[r2SCAN] ScZr2Sn2 (space group P4/mbm): magnitude of the Zr quadrupole coupling constant = 10.6 MHz, frequency of the uppermost Zr NQR line = 3.12 MHz, EFG Vzz (Sn) = 8.86 ×10²¹ V/m², Sn-site field-gradient asymmetry parameter = 0.15
[r2SCAN+rVV10] C7H7CuINO2 (space group P21/c): magnitude of the Cu quadrupole coupling constant = 29.9 MHz, frequency of the uppermost Cu NQR line = 15.0 MHz, EFG Vzz (I) = 18.2 ×10²¹ V/m², I-site field-gradient asymmetry parameter = 0.97, magnitude of the I quadrupole coupling constant = 303 MHz, frequency of the uppermost I NQR line = 80.6 MHz
[r2SCAN] La3HfP5 (space group P63/mcm): magnitude of the Hf quadrupole coupling constant = 895 MHz, frequency of the uppermost Hf NQR line = 192 MHz
[r2SCAN+rVV10] KCdScCl6 (space group P-31c): magnitude of the Cl quadrupole coupling constant = 12.0 MHz, frequency of the uppermost Cl NQR line = 6.24 MHz